Computed values

formula  symmetry  system  functional  mean atomic volume [Å³ per atom]
Au2PdLiO4  P42/mmc  -  DFT (r2SCAN)  12.2
Sc2O  P-3m1  nonmagnetic calculation  DFT (r2SCAN)  15.6
AgLaTe2  P21/c  nonmagnetic calculation  r2SCAN+rVV10  29.7
Pd5BaAs2  Immm  -  DFT (r2SCAN)  18.9